{"compound": "Zr3SnO8(1-11) surface", "space_group": "P1", "method": "DFT-r2SCAN", "γ_surf [J/m^2]": 1.4}
{"compound": "PrCu2Sn2", "space_group": "I4/mmm", "method": "r2SCAN+rVV10", "crystal density [g/cm3]": 7.99, "energy above the convex hull of competing phases [meV/atom]": 21, "DOS at the Fermi level [per eV per atom]": 0.27}
{"compound": "Pt7AgSb2", "space_group": "I4/mmm", "method": "DFT-r2SCAN", "total magnetic moment per atom [μ_B/atom]": 0.0}
{"compound": "Zr3Te", "space_group": "I-4", "method": "G0W0 from r2SCAN", "G0W0 band narrowing at the Fermi level (r2SCAN starting point) [%]": 3, "width of the occupied bands in r²SCAN-based single-shot GW [eV]": 3.00, "G0W0 quasiparticle weight at the Fermi level (r2SCAN starting point)": 0.698}
{"compound": "CuZn2GaTe4", "space_group": "I-42m", "method": "r2SCAN+rVV10", "modulus of rigidity [GPa]": 27, "modulus of elasticity [GPa]": 69}
{"compound": "MgInF5", "space_group": "C2/c", "method": "DFT-r2SCAN", "compression modulus [GPa]": 94}
{"compound": "TiPtSi", "space_group": "Pnma", "method": "DFT-r2SCAN", "E_f [eV per atom]": -1.1}
{"compound": "Fe6AlB2(121) surface", "space_group": "Immm", "method": "DFT-r2SCAN", "γ_surf [J/m^2]": 2.4}
{"compound": "C14 Ta2Ni3Si", "method": "DFT-r2SCAN", "modulus of rigidity [GPa]": 131, "modulus of elasticity [GPa]": 333}
{"compound": "Y3Se2", "space_group": "R-3m", "method": "r2SCAN+rVV10", "compression modulus [GPa]": 69}
{"compound": "Cu7Al", "space_group": "Fm-3m", "method": "DFT-r2SCAN", "width of the spectral range with hyperbolic behavior [eV]": 0.00, "C* (CIE L*C*h)": 11, "L* value": 85, "a*": 2, "b*": 11, "lowest plasma energy ħω_p over all polarisations [eV]": 7.91}
{"compound": "cubic barium ruthenate", "method": "DFT-r2SCAN", "crystal density [g/cm3]": 7.35, "energy above the convex hull of competing phases [meV/atom]": 31, "E_coh [eV per atom]": 5.39, "DOS at the Fermi level [per eV per atom]": 0.25}
{"compound": "copper metaphosphate (CuP2O6)", "space_group": "C2/c", "method": "DFT-r2SCAN", "remark": "the magnetic order is undecided", "total magnetic moment per atom [μ_B/atom]": 0.0}
{"compound": "RhSbS", "space_group": "P2_13", "method": "HSE06+D3", "total magnetic moment per atom [μ_B/atom]": 0.0}
{"compound": "FeB-type zirconium monosilicide", "observed": "density 5.56 g/cm³ (B27 orthorhombic)", "method": "DFT-r2SCAN", "crystal density [g/cm3]": 5.61, "energy above the convex hull of competing phases [meV/atom]": -102, "E_coh [eV per atom]": 6.15, "DOS at the Fermi level [per eV per atom]": 0.22}
{"compound": "ordered Ge0.125Si0.875", "space_group": "P-43m", "method": "DFT-r2SCAN", "lattice thermal conductivity along the a axis at 300 K from the Boltzmann transport equation with r2SCAN [W/m·K]": 68.61, "lattice thermal cond. κ_latt ∥ b (T = 300 K, r2SCAN, Boltzmann eq.) [W/m·K]": 68.61, "lattice contribution to the c-axis thermal conductivity at 300 K from Boltzmann transport theory at the r2SCAN level [W/m·K]": 68.61, "thermal-conductivity-weighted median phonon mean free path at 300 K from r2SCAN BTE calculations [nm]": 334.4, "κL (avg., isotopically pure, 300 K, r2SCAN-BTE) [W/m·K]": 76.44, "proportion of heat-carrying phonon scattering due to four-phonon interactions in an r2SCAN BTE calculation at 300 K [%]": 5.0}
{"compound": "ScZr3N4", "space_group": "Pm-3m", "method": "DFT-r2SCAN", "crystal density [g/cm3]": 6.55, "energy above the convex hull of competing phases [meV/atom]": 2, "E_coh [eV per atom]": 7.05, "DOS at the Fermi level [per eV per atom]": 0.28}
{"compound": "Tb2Ni3Si5", "space_group": "Ibam", "method": "DFT-r2SCAN", "compression modulus [GPa]": 145}
{"compound": "NiFeO(PO4)", "space_group": "Pnma", "method": "r2SCAN+U", "crystal density [g/cm3]": 4.33, "energy above the convex hull of competing phases [meV/atom]": -18}
{"compound": "RbLuZnSe3", "space_group": "Cmcm", "method": "r2SCAN+rVV10", "crystal density [g/cm3]": 5.70, "energy above the convex hull of competing phases [meV/atom]": -9, "E_coh [eV per atom]": 4.12}
{"compound": "Sm2Dy3Ge4", "space_group": "P21/c", "method": "DFT-r2SCAN", "room-temperature resistivity [μΩ-cm]": 180}
{"compound": "pyrophanite (MnTiO3)", "space_group": "R-3", "observed": "density 4.54 g/cm³ (298 K)", "method": "DFT-r2SCAN", "crystal density [g/cm3]": 4.66, "energy above the convex hull of competing phases [meV/atom]": -34, "E_coh [eV per atom]": 6.11}
{"compound": "ordered Hf0.25Ti0.75", "space_group": "P6_3/mmc", "method": "DFT-r2SCAN", "average interband ε2 from 800 to 2500 nm": 38.5, "⟨σ_abs⟩/V over the 700–1350 nm band for a small sphere in H₂O [μm² per μm³]": 3.8, "⟨σ_abs⟩/V over the 400–700 nm band for a small sphere in H₂O [μm² per μm³]": 12.5}
{"compound": "Li2Ni3F8", "space_group": "P4332", "method": "Meep, on r2SCAN+U with the gap of HSE06", "ER of the wire-grid polarizer (WGP) at 193 nm [dB]": 0.5, "wire-grid transmittance T at λ = 193 nm [%]": 93}